NiSe2 (Pa-3): theory against experiment

### Debye temperature
| source | value | notes |
|---|---|---|
| PET-OMAD-S (machine-learned potential) | 333.3 K | calculated |
| DFT-PBEsol | 337.1 K | calculated |
| lab | 297 K | calorimetric, low-temperature limit |